Compound & Symmetry & System & Method & Remark & Energy relative to the Fm-3m order [meV/atom] \\
\hline
Cs2AgBiCl6 & P4/mmm & P4/mmm order with 67% unlike pairs & DFT-LDA & doubtful: it includes the strain energy of another functional's geometry & 40.27 \\